LiAl7O2N6 (space group P2/m) by r2SCAN => area-weighted mean surface energy from the Wulff construction 1.10 J m-2, area fraction of the dominant facet family in the Wulff shape 65 %, Wulff shape flatness 3.47, elongation of the crystal's equilibrium form 1.33, formation energy E$_{f}$ of 5 nm NPs -1.802 eV/atom
L21 GaHfNi$_{2}$ by r2SCAN => mass per unit volume 11.15 g/cm3, energy above the convex hull of competing phases 55 meV per atom, cohesive energy 5.20 eV/atom, N(E$_{F}$) 0.68 per eV per atom
AgF$_{2}$ (space group Cmc2$_{1}$, orthorhombic) by r2SCAN => enthalpy of formation -1.2 eV/atom [lab value: AgF2 (Pbca): formation enthalpy = -1.244 eV/atom (298 K)]
N$_{4}$O$_{4}$Ti$_{6}$Tl (001) surface (space group P-1, triclinic), slab: large by RPBE => *CO adsorption energy ΔE from RPBE -0.03 eV
AgAl$_{17}$Au$_{18}$S$_{36}$ (space group P-3m1, trigonal) by B3LYP => enthalpy of formation -0.9 eV/atom
β-HfIN by HSE06 => calculated E$_{gap}$ 1.8 eV
Pd$_{3}$Zn$_{23}$ (space group Pm, monoclinic) by r2SCAN => bulk modulus K 107 GPa
I$_{2}$Mg$_{2}$S (01-12) surface (space group P-3c1, trigonal) by r²SCAN+rVV10 (remark: perhaps lowered by a distortion) => specific surface energy 0.2 J m-2
C$_{5}$Sc$_{4}$TaTi (22-1) surface (space group C2, monoclinic) by r2SCAN => specific surface energy 1.7 J m-2
L12 Pt3Ge (space group Pm-3m) by r2SCAN => enthalpy of formation -0.2 eV/atom
LiSrCu (space group C2/m), (100) surface by r2SCAN => specific surface energy 0.4 J m-2
AlGdNi$_{4}$ (110) surface (space group Cmmm, orthorhombic) by r2SCAN (remark: on the GdNi side of (110), with the saddle 0.73 eV below the gas) => ΔE‡_diss from H$_{2}$O(g) (r²SCAN) 0.00 eV
Li$_{4}$NaRb$_{2}$SbTe$_{2}$ (space group I4/mmm, tetragonal) by HSE06+D3 => enthalpy of formation -1.0 eV/atom
L21 Ag$_{2}$InSc by r2SCAN => shear modulus of elasticity 29 GPa, Young's modulus (Y) 78 GPa
B$_{12}$Ba$_{2}$LiNaSe$_{2}$ (space group C2/m, monoclinic) by r2SCAN => calculated E$_{gap}$ 0.6 eV
Bi$_{7}$Cu$_{7}$NaO$_{8}$Se$_{8}$Tc (space group Pm, monoclinic) by HSE06 => calculated E$_{gap}$ 0.0 eV
Ga2Al2Ge9SiO26 (space group P-1) by r²SCAN+rVV10 => magnetic moment per atom 0.0 μB per atom
BIrPd$_{2}$ (space group Pnma, orthorhombic) by r2SCAN => shear modulus of elasticity 47 GPa, Young's modulus (Y) 133 GPa
Ge$_{2}$Ni$_{2}$Tb (space group I4/mmm, tetragonal) by r2SCAN => bulk modulus K 131 GPa
Ga$_{2}$MgNi$_{3}$ (space group P-3m1, trigonal) by r2SCAN => enthalpy of formation -0.3 eV/atom
Mg$_{3}$O$_{24}$PbZn$_{20}$ (space group R3, rhombohedral) by HSE06 => mean atomic volume 12 A^3/atom
BeBr$_{12}$Ta$_{2}$Zr$_{4}$ (100) surface (space group P-1, triclinic) by r2SCAN => r2SCAN molecular adsorption energy of H$_{2}$ -0.20 eV
Li$_{3}$Cu(C$_{6}$H$_{4}$O$_{3}$N)$_{4}$·4H$_{2}$O (space group P1, triclinic) by DD-r²SCANH with spin-orbit coupling => calculated E$_{gap}$ 4.2 eV
Cu$_{18}$Ga$_{8}$GdIn$_{9}$O$_{36}$ (space group P-3m1, trigonal) by r²SCANh (remark: the magnetic order is undecided) => magnetic moment per atom 0.1 μB per atom